Relaxed structures from a DFT study of Si3Ge (P-4m2) with N on 0.694% of the Si sites (2.5×10²⁰ cm⁻³); ordered alloy, periodic array of neutral dopants, site beside 4 Si, at the undoped r2SCAN lattice

They can include metastable forms, forms that only their symmetry keeps from distorting, and reference structures, such as a clean host or a free molecule. Many lattices were held, and may come from another functional.

A doped cell (48 Ge, 1 N and 143 Si atoms, net moment 1 μB), relaxed in r2SCAN on the undoped crystal's lattice:
192
Lattice="15.5421 0 0 0 15.5421 0 0 0 16.4779" pbc="T T T"
Ge 7.75 0.002 0.008
Ge 7.75 3.883 0.008
Ge 0.008 7.764 0.012
Ge 3.883 7.773 0.005
Ge 7.773 7.772 0
Ge 11.658 7.771 -0.001
Ge 0.008 11.664 0.012
Ge 3.883 11.654 0.005
Ge 7.773 11.656 0
Ge 11.658 11.656 -0.001
Ge 3.796 0.074 0.133
Ge 3.796 3.811 0.133
Si 15.371 1.943 1.312
Si 7.734 1.943 1.407
Si 11.596 1.943 1.385
Si 0.009 5.806 1.405
Si 3.889 5.829 1.405
Si 7.772 5.829 1.406
Si 11.658 5.828 1.402
Si 0.006 9.714 1.407
Si 3.885 9.714 1.408
Si 7.774 9.714 1.404
Si 11.66 9.714 1.403
Si 0.009 13.621 1.405
Si 3.889 13.599 1.405
Si 7.772 13.599 1.406
Si 11.658 13.599 1.402
Si 3.697 1.943 1.739
Si 9.675 1.943 2.75
Si 13.527 1.943 2.724
Si 1.962 5.674 2.737
Si 9.717 5.828 2.748
Si 13.605 5.822 2.744
Si 5.831 9.714 2.749
Si 9.717 9.714 2.747
Si 13.602 9.714 2.747
Si 9.717 13.599 2.748
Si 13.605 13.606 2.744
Si 1.962 13.754 2.737
Si 5.816 1.943 2.787
Si 5.832 5.821 2.754
Si 1.947 9.714 2.752
Si 5.832 13.607 2.754
N 2.441 1.943 3.085
Si 2.09 0.344 3.946
Si 2.09 3.542 3.946
Si 5.864 -0.001 4.116
Si 9.731 0 4.092
Si 13.614 0.016 4.074
Si 5.864 3.886 4.116
Si 9.731 3.885 4.092
Si 13.614 3.869 4.074
Si 1.947 7.698 4.074
Si 5.832 7.768 4.09
Si 9.717 7.771 4.092
Si 13.603 7.767 4.087
Si 1.947 11.73 4.074
Si 5.832 11.659 4.09
Si 9.717 11.657 4.092
Si 13.603 11.661 4.087
Ge 0.094 0.101 5.372
Ge 0.094 3.784 5.372
Ge 3.905 0.025 5.487
Ge 11.678 0.003 5.492
Ge 3.905 3.86 5.487
Ge 7.803 3.89 5.509
Ge 11.678 3.882 5.492
Ge 0.013 7.759 5.479
Ge 3.884 7.762 5.485
Ge 7.774 7.771 5.495
Ge 11.661 7.771 5.494
Ge 0.013 11.668 5.479
Ge 3.884 11.666 5.485
Ge 7.774 11.657 5.495
Ge 11.661 11.657 5.494
Ge 7.803 15.538 5.509
Si 0.054 5.768 6.809
Si 0.054 13.66 6.809
Si 0.009 1.943 6.893
Si 3.922 1.943 6.917
Si 7.786 1.943 6.906
Si 11.664 1.943 6.899
Si 3.886 5.817 6.88
Si 7.784 5.832 6.904
Si 11.667 5.824 6.893
Si 0.013 9.714 6.879
Si 3.88 9.714 6.882
Si 7.77 9.714 6.897
Si 11.657 9.714 6.9
Si 3.886 13.611 6.88
Si 7.784 13.596 6.904
Si 11.667 13.604 6.893
Si 1.957 1.943 8.234
Si 9.723 1.943 8.25
Si 13.608 1.943 8.236
Si 1.949 5.815 8.222
Si 5.83 5.819 8.232
Si 9.725 5.829 8.247
Si 13.642 5.797 8.187
Si 1.945 9.714 8.235
Si 5.822 9.714 8.234
Si 9.708 9.714 8.247
Si 13.613 9.714 8.226
Si 1.949 13.612 8.222
Si 5.83 13.609 8.232
Si 9.725 13.599 8.247
Si 13.642 13.63 8.187
Si 5.85 1.943 8.262
Si 13.625 7.75 9.548
Si 13.625 11.677 9.548
Si 1.947 0.003 9.58
Si 9.712 -0.001 9.592
Si 13.609 0 9.575
Si 1.947 3.882 9.58
Si 5.833 3.888 9.595
Si 9.712 3.887 9.592
Si 13.609 3.886 9.575
Si 1.942 7.763 9.571
Si 5.822 7.766 9.576
Si 9.71 7.768 9.592
Si 1.942 11.665 9.571
Si 5.822 11.662 9.576
Si 9.71 11.659 9.592
Si 5.833 15.539 9.595
Ge 0.004 0.001 10.985
Ge 3.884 0.001 10.991
Ge 0.004 3.884 10.985
Ge 3.884 3.884 10.991
Ge 7.768 3.887 11.003
Ge 11.662 3.889 10.98
Ge 0.005 7.764 10.982
Ge 3.882 7.763 10.984
Ge 7.757 7.759 10.996
Ge 11.674 7.766 10.962
Ge 0.005 11.664 10.982
Ge 3.882 11.664 10.984
Ge 7.757 11.669 10.996
Ge 11.674 11.662 10.962
Ge 7.768 15.541 11.003
Ge 11.662 15.538 10.98
Si 3.876 1.943 12.398
Si 7.752 1.943 12.406
Si 11.648 1.943 12.378
Si 15.539 1.943 12.391
Si -0.001 5.823 12.393
Si 3.877 5.824 12.398
Si 7.742 5.817 12.42
Si 11.648 5.834 12.378
Si 0.003 9.714 12.38
Si 3.883 9.714 12.381
Si 7.767 9.714 12.385
Si 11.677 9.714 12.369
Si -0.001 13.604 12.393
Si 3.877 13.604 12.398
Si 7.742 13.61 12.42
Si 11.648 13.593 12.378
Si 1.934 1.943 13.743
Si 9.705 1.943 13.73
Si 13.586 1.943 13.721
Si 1.94 5.82 13.748
Si 9.705 5.832 13.73
Si 13.587 5.836 13.721
Si 1.943 9.714 13.729
Si 5.825 9.714 13.73
Si 9.723 9.714 13.715
Si 13.609 9.714 13.734
Si 1.94 13.608 13.748
Si 9.705 13.596 13.73
Si 13.587 13.591 13.721
Si 5.805 1.943 13.76
Si 5.791 5.799 13.782
Si 5.791 13.628 13.782
Si 1.926 0.01 15.1
Si 1.926 3.875 15.1
Si 9.69 3.888 15.071
Si 13.562 3.89 15.053
Si 1.943 7.772 15.077
Si 5.823 7.771 15.081
Si 9.716 7.775 15.071
Si 13.605 7.769 15.08
Si 1.943 11.656 15.077
Si 5.823 11.656 15.081
Si 9.716 11.652 15.071
Si 13.605 11.659 15.08
Si 9.69 15.54 15.071
Si 13.562 15.537 15.053
Si 5.759 0.042 15.155
Si 5.759 3.844 15.155
Ge 11.632 3.889 16.472
Ge 15.5 3.893 16.454
Ge 11.632 15.538 16.472
Ge 15.5 15.534 16.454

A doped cell (48 Ge, 1 N and 143 Si atoms), relaxed in r2SCAN on the undoped crystal's lattice:
192
Lattice="15.5421 0 0 0 15.5421 0 0 0 16.4779" pbc="T T T"
Ge 7.767 0.005 0.009
Ge 11.661 0.005 0.009
Ge 7.767 3.88 0.009
Ge 11.661 3.88 0.009
Ge 0.003 7.774 0
Ge 3.882 7.774 0
Ge 0.003 11.654 0
Ge 3.882 11.654 0
Ge 0.058 0.05 0.083
Ge 3.828 0.05 0.083
Ge 0.058 3.835 0.083
Ge 3.828 3.835 0.083
Si 7.729 1.943 1.411
Si 11.699 1.943 1.411
Si 0.005 5.83 1.403
Si 3.881 5.83 1.403
Si 7.77 5.83 1.403
Si 11.657 5.83 1.403
Si 0.004 9.714 1.406
Si 3.881 9.714 1.406
Si 7.771 9.714 1.403
Si 11.657 9.714 1.403
Si 0.005 13.598 1.403
Si 3.881 13.598 1.403
Si 7.77 13.598 1.403
Si 11.657 13.598 1.403
Si 0.255 1.943 1.605
Si 3.63 1.943 1.605
N 1.943 1.943 2.746
Si 9.714 1.943 2.742
Si 1.943 5.741 2.737
Si 5.826 5.826 2.746
Si 9.714 5.827 2.747
Si 13.601 5.826 2.746
Si 5.827 9.714 2.745
Si 9.714 9.714 2.746
Si 13.601 9.714 2.745
Si 5.826 13.601 2.746
Si 9.714 13.601 2.747
Si 13.601 13.601 2.746
Si 1.943 13.687 2.737
Si 5.741 1.943 2.756
Si 13.687 1.943 2.756
Si 1.943 9.714 2.75
Si 1.943 0.255 3.888
Si 1.943 3.63 3.888
Si 5.83 0.005 4.09
Si 9.714 0.004 4.087
Si 13.598 0.005 4.09
Si 5.83 3.881 4.09
Si 9.714 3.881 4.087
Si 13.598 3.881 4.09
Si 1.943 7.729 4.081
Si 5.83 7.77 4.089
Si 9.714 7.771 4.09
Si 13.598 7.77 4.089
Si 1.943 11.699 4.081
Si 5.83 11.657 4.089
Si 9.714 11.657 4.09
Si 13.598 11.657 4.089
Ge 0.05 0.058 5.409
Ge 3.835 0.058 5.409
Ge 0.05 3.828 5.409
Ge 3.835 3.828 5.409
Ge 7.774 0.003 5.492
Ge 11.654 0.003 5.492
Ge 7.774 3.882 5.492
Ge 11.654 3.882 5.492
Ge 0.005 7.767 5.484
Ge 3.88 7.767 5.484
Ge 7.773 7.771 5.495
Ge 11.655 7.771 5.495
Ge 0.005 11.661 5.484
Ge 3.88 11.661 5.484
Ge 7.773 11.657 5.495
Ge 11.655 11.657 5.495
Si 0.032 5.793 6.839
Si 3.854 5.793 6.839
Si 0.032 13.635 6.839
Si 3.854 13.635 6.839
Si -0.001 1.943 6.884
Si 3.887 1.943 6.884
Si 7.776 1.943 6.898
Si 11.652 1.943 6.898
Si 7.771 5.824 6.894
Si 11.657 5.824 6.894
Si 0.004 9.714 6.89
Si 3.881 9.714 6.89
Si 7.774 9.714 6.902
Si 11.654 9.714 6.902
Si 7.771 13.604 6.894
Si 11.657 13.604 6.894
Si 1.943 1.943 8.229
Si 5.828 1.943 8.233
Si 9.714 1.943 8.25
Si 13.6 1.943 8.233
Si 1.943 5.816 8.221
Si 5.806 5.807 8.205
Si 9.714 5.823 8.243
Si 13.622 5.807 8.205
Si 1.943 9.714 8.238
Si 5.824 9.714 8.236
Si 13.603 9.714 8.236
Si 1.943 13.612 8.221
Si 5.806 13.621 8.205
Si 9.714 13.604 8.243
Si 13.622 13.621 8.205
Si 9.714 9.714 8.257
Si 1.943 0.004 9.579
Si 5.823 0.001 9.577
Si 9.714 0 9.594
Si 13.604 0.001 9.577
Si 1.943 3.882 9.579
Si 5.823 3.884 9.577
Si 9.714 3.885 9.594
Si 13.604 3.884 9.577
Si 1.943 7.762 9.572
Si 5.815 7.755 9.563
Si 9.714 7.76 9.595
Si 13.613 7.755 9.563
Si 1.943 11.666 9.572
Si 5.815 11.672 9.563
Si 9.714 11.668 9.595
Si 13.613 11.672 9.563
Ge 0.002 0.002 10.985
Ge 3.884 0.002 10.985
Ge 7.763 0.002 10.989
Ge 11.665 0.002 10.989
Ge 0.002 3.884 10.985
Ge 3.884 3.884 10.985
Ge 7.763 3.883 10.989
Ge 11.665 3.883 10.989
Ge 0.002 7.763 10.981
Ge 3.883 7.763 10.981
Ge 7.755 7.755 10.985
Ge 11.673 7.755 10.985
Ge 0.002 11.665 10.981
Ge 3.883 11.665 10.981
Ge 7.755 11.673 10.985
Ge 11.673 11.673 10.985
Si 0.004 1.943 12.392
Si 3.882 1.943 12.392
Si 7.762 1.943 12.398
Si 11.666 1.943 12.398
Si 0.001 5.823 12.394
Si 3.884 5.823 12.394
Si 7.755 5.815 12.408
Si 11.672 5.815 12.408
Si 0 9.714 12.377
Si 3.885 9.714 12.377
Si 7.76 9.714 12.375
Si 11.668 9.714 12.375
Si 0.001 13.604 12.394
Si 3.884 13.604 12.394
Si 7.755 13.613 12.408
Si 11.672 13.613 12.408
Si 1.943 1.943 13.741
Si 5.816 1.943 13.749
Si 9.714 1.943 13.732
Si 13.612 1.943 13.749
Si 1.943 5.828 13.737
Si 9.714 5.824 13.735
Si 1.943 9.714 13.721
Si 5.823 9.714 13.728
Si 9.714 9.714 13.714
Si 13.604 9.714 13.728
Si 1.943 13.6 13.737
Si 9.714 13.603 13.735
Si 5.807 5.806 13.765
Si 13.621 5.806 13.765
Si 5.807 13.622 13.765
Si 13.621 13.622 13.765
Si 1.943 -0.001 15.087
Si 5.793 0.032 15.131
Si 9.714 0.004 15.08
Si 13.635 0.032 15.131
Si 1.943 3.887 15.087
Si 5.793 3.854 15.131
Si 9.714 3.881 15.08
Si 13.635 3.854 15.131
Si 1.943 7.776 15.072
Si 5.824 7.771 15.076
Si 9.714 7.774 15.069
Si 13.604 7.771 15.076
Si 1.943 11.652 15.072
Si 5.824 11.657 15.076
Si 9.714 11.654 15.069
Si 13.604 11.657 15.076
Ge 7.771 7.773 16.475
Ge 11.657 7.773 16.475
Ge 7.771 11.655 16.475
Ge 11.657 11.655 16.475
